Calculated properties

[OFR2] Ag5NiSn2 (space group R3m): density of states within about 0.2 eV of the Fermi level = 0.364 states/eV per atom
[DFT-PBEsol] Na2IrF6 (space group P-31m), (0001) biaxial strain, ε∥ = +1%, ε⊥ = 0: density of states within about 0.2 eV of the Fermi level = 0.841 states/eV per atom, spin polarisation near the Fermi level = -98.07 %, largest spin moment on one atom = 0.554 μB, energy relative to the unstrained cell = 0.794 meV/atom, mean in-plane stress, positive in tension = 0.890 GPa